Simulation summary

zinc-blende GaAs [F-43m], O on As's site next to interstitial H, charge +1, spin 1/2, about Cs symmetry, nucleus: As with 4 Ga at 2.45 to 2.46 Å, 2.45 Å from the atom with the most spin by HSE (remark: this charge is never the stable one) => C_Q(⁷⁵As) 11.8 MHz, asymmetry parameter of the electric-field-gradient (EFG) tensor 0.35, atomic spin population (Voronoi partitioning) 0.045 electrons, s-projected spin magnetization within the atom's PAW sphere 0.002 electrons, site-projected net spin of p character (PAW sphere) 0.018 electrons, d contribution to the site's PAW-sphere spin magnetisation 0.002 electrons